First-principles data

Within transition-state theory with Eckart tunneling on ωB97M-V//ωB97X-D3(BJ), the CpRu(CO)2Et + SiH(CH₃)₃ → CpRu(CO)2H + Si(CH₂CH₃)(CH₃)₃ exchange in the gas phase (remark: not checked against measurements; part of the path wasn't followed, so the barrier may be higher) is found to have a log10 of the reaction probability per collision (100 °C, high-pressure limit) of -32.8, a log10 of the reaction probability per collision (200 °C, high-pressure limit) of -27.3, a log10 of the reaction probability per collision (300 °C, high-pressure limit) of -23.6 and a log10 of the reaction probability per collision (400 °C, high-pressure limit) of -21.0.
Ni(dmap)2 + CH₃ → Ni(CH₃N(CH₃)CH₂C(CH₃)O)(dmap) + CH₄ (gas-phase abstraction) (dmap: 1-dimethylamino-2-propoxide) was studied in transition-state theory with Eckart tunneling on ωB97M-V//ωB97X-D3(BJ) (remark: not checked against measurements), where its log10 of the reaction probability per collision (100 °C, high-pressure limit) equals -6.5, its log10 of the reaction probability per collision (200 °C, high-pressure limit) equals -6.0, its log10 of the reaction probability per collision (300 °C, high-pressure limit) equals -5.5 and its log10 of the reaction probability per collision (400 °C, high-pressure limit) equals -5.2.
Within transition-state theory with Eckart tunneling on ωB97M-V//ωB97X-D3(BJ), the gas-phase protolysis Rh(EtCp)(cod) + HCOOH → Rh(HCOO)(cod) + EtCpH (EtCpH: 1-ethylcyclopentadiene, cod: 1,5-cyclooctadiene) (remark: this method missed its lab check on rates; part of the path wasn't followed, so the barrier may be higher) is found to have a log10 of the reaction probability per collision (100 °C, high-pressure limit) of -20.0, a log10 of the reaction probability per collision (200 °C, high-pressure limit) of -17.1, a log10 of the reaction probability per collision (300 °C, high-pressure limit) of -15.2 and a log10 of the reaction probability per collision (400 °C, high-pressure limit) of -13.8.
the vapor-phase conversion of ReF₆ and SiH₂I₂ into ReF₅I and SiH₂FI by exchange of ligands was studied in transition-state theory with Eckart tunneling on ωB97M-V//ωB97X-D3(BJ) (remark: not checked against measurements; strong spin-orbit coupling is left out), where its log10 of the reaction probability per collision (100 °C, high-pressure limit) equals -20.0, its log10 of the reaction probability per collision (200 °C, high-pressure limit) equals -17.1, its log10 of the reaction probability per collision (300 °C, high-pressure limit) equals -15.1 and its log10 of the reaction probability per collision (400 °C, high-pressure limit) equals -13.7.